DFT results

optB88-vdW predicts that Pb substituting for Ir in orthorhombic Ir<sub>2</sub>S<sub>3</sub> (Pbcn, no. 60) (1 in 16) (remark: doubtful: it includes the strain energy of another functional's geometry) has an energy of substitution of 2.1 eV.